Simulation summary

With rev-vdW-DF2, we obtain for an ordered monolayer of the phosphonic acid C18H39O3P (R-PO(OH)2 → RPO3H* + H*, R = octadecyl, H* on a surface anion) on bare Cu2O(111) surface (3-molecule cell, 4.84 molecules/nm²) (remark: this kind of calculation missed its lab check; such tilts were far too large; a non-stoichiometric surface may be more stable; not every molecule is bonded to the surface; protons moved, so the layer isn't quite the equation's product; includes a rearrangement of the surface) a mean tilt of the tails from the surface normal of 32.3 degrees.

Calculations on an N dangling bond (backed by three Ga) near the interface of Al2O3 on GaN(0001) (in GaN, 1.2 Å from interface 2 (Al2O3 on N-face GaN(000-1)), EF at the GaN VBM, referenced to molecular H2) with DFT-HSE06 (remark: one site in one model; not checked against measurements) yield a formation energy from the H-passivated site (charge 0) of 2.54 eV and a formation energy from the H-passivated site (charge -1) of 3.82 eV.

With r²SCAN with half a core hole, we obtain for an O atom (of a hydroxyl; neighbours Zn at 2.09 Å (which has 4 O), In at 2.32 Å (6 O), In at 2.39 Å (5 O); H at 0.968 Å; 0.97 Å from the defect) at interstitial H (charge +1; as a hydroxyl; nearest metals Zn at 2.6 Å, In at 2.7 Å, In at 2.7 Å, In at 2.9 Å and Zn at 2.9 Å) in a-InGaZnO (In:Ga:Zn = 5:1:6) (remark: such values missed their lab check; a learned potential made the glass) a shift of the onset of the O K-edge absorption (relative to the same atom without the defect) of 2.38 eV and a shift of the centroid of the O K-edge absorption (relative to the same atom without the defect) of 1.39 eV.

Calculations on HfCl4 adsorbed on a full inhibitor layer of aniline (bound by aniline + OH* → C6H6N* + H2O; 2.3 per nm²) on hydroxylated m-ZrO2(-111) surface (4.5 bridging OH/nm²) (1.33 nm² periodic slab model) with r²SCAN+rVV10 (remark: not checked against measurements; includes a rearrangement of the surface) yield a molecular adsorption energy (negative if bound) of -1.58 eV.

With optB88-vdW//r²SCAN+rVV10, we obtain for the reaction O-[C6H15Si]* + MoO2Cl2 → O-MoOCl2(O[C6H15Si])* at a full inhibitor layer of butyl(dimethylamino)dimethylsilane (bound by SiMe2(nBu)(NMe2) + H* → SiC6H15* + C2H7N; 2.7 per nm²) on amorphous Al2O3 surface bearing 7.2 OH groups per nm² (1.11 nm² periodic slab model) (remark: not checked against measurements; one patch of a glass that a learned potential made; the slab has a lower form) a reaction energy (from the separated reactants to the adsorbed products) of -0.71 eV.

Calculations on Lu5Sn3 in P6_3/mcm with DFT-r2SCAN yield a lattice constant a of 8.716 Å and a lattice constant c of 6.359 Å.

With HISS, we obtain for an O vacancy with added H near the interface of amorphous SiO2 on amorphous InGaZnO4 (model 2) (5.7 Å into the amorphous SiO2 from interface 1) (remark: one site in one model; the passivant doesn't stay bonded at the defect; its depth differs with its charge; not checked against measurements) a binding energy (positive if bound) relative to a free H atom (Fermi level at the VBM of amorphous InGaZnO4) of 5.64 eV and a binding energy (positive if bound) relative to a free H atom (Fermi level at mid-gap of amorphous InGaZnO4) of 3.87 eV.

With r²SCAN + Boltzmann transport with a constant mean free path, we obtain for C15 CaPd2 in Fd-3m (r2SCAN structure) (remark: not checked against measurements) a transverse orbital magnetoresistance Δρ/ρ (averaged over three axes, with field times mean free path at 100 T nm) of 2.4 %, a transverse orbital magnetoresistance Δρ/ρ (averaged over three axes, with field times mean free path at 1000 T nm) of 79 %, a longitudinal orbital magnetoresistance Δρ/ρ (averaged over three axes, with field times mean free path at 100 T nm) of 1.4 % and a longitudinal orbital magnetoresistance Δρ/ρ (averaged over three axes, with field times mean free path at 1000 T nm) of 32 %.